Simulation summary

cubic platinum dialuminide [Fm$\bar{3}$m], fluorite, under uniaxial compressive stress in the [111] direction by r2SCAN (remark: not checked against measurements; in r2SCAN an instability sets in before the peak) => ideal compressive strength (first peak of the true stress) 32.8 GPa, engineering compressive strain at the peak stress 22 %, ratio of the ideal strength to the Young's modulus 0.243
cubic elemental ruthenium [Fm$\bar{3}$m], under [100] uniaxial compressive stress by RPBE (remark: not checked against measurements; in r2SCAN an instability sets in before the peak) => ideal compressive strength (first peak of the true stress) 44.4 GPa, engineering compressive strain at the peak stress 14.5 %
BAs [F-43m], in compression along [100], other stresses relaxed by r2SCAN (remark: not checked against measurements) => ideal compressive strength (first peak of the true stress) 35.0 GPa, engineering compressive strain at the peak stress 24 %, ratio of the ideal strength to the Young's modulus 0.133